We ran HSE on a Si vacancy with 4 N in place of 4 C beside it near the interface of nitrided SiO2 on the polar faces of 4H-SiC (3.2 Å inside 4H-SiC at interface 1 with nitrided SiO2 (Si face, (0001))) (remark: one site in one model; shallow levels aren't counted) and found that its stable charge with the Fermi level at the VBM of 4H-SiC is 2 e and its stable charge with the Fermi level at the CBM of 4H-SiC is 0.00 e.